DFT results

Formula & Space group & System & Theory & Remark & Result \\
\hline
CaCu5 & No. 191 & r2SCAN structure & HSE06 + Boltzmann transport with a constant mean free path & the same calculation in r2SCAN missed its lab check & apparent carrier density from the size of the mean Hall coefficient at 295 K 4.05 ×10²² cm⁻³; Hall mobility at 295 K per nm of mean free path 1.60 cm²/(V s) \\
Al8Mo3 & No. 12 & aluminum-on-molybdenum antisite, site of multiplicity 4 and symmetry m, cell with β = 101° & PBEsol + dilute-defect thermodynamics with r²SCAN vibrations & not checked against measurements & log10 of the equilibrium concentration per lattice site at 400 °C (stoichiometric crystal) -12.4; log10 of the equilibrium concentration per lattice site at 400 °C (0.2 at.% excess Al) -2.7; log10 of the equilibrium concentration per lattice site at 400 °C (0.2 at.% excess Mo) -21.7 \\
wurtzite AlN doped with 16.7% Sc on the cation sites & - & (0001) film at -2% biaxial strain, one quasi-random Al40Sc8N48 cell & r²SCAN+rVV10 & this method missed its lab check & electromechanical coupling kt² 6.5 % \\
SiO2 on 4H-SiC(0001) and (000-1) (model 3) & - & Si atom (bonded to 4 C at 1.86 to 1.99 Å; 0.8 Å into the 4H-SiC from the interface at the Si face (0001) of 4H-SiC) in a stack & r²SCAN ΔSCF on HSE06 geometries & atoms' shifts narrowly missed their lab check; one small model of the interface; the frozen core made Si's shifts 12% too large in test molecules & core-level Si 2p binding-energy shift (relative to the mean line inside the 4H-SiC) -0.10 eV \\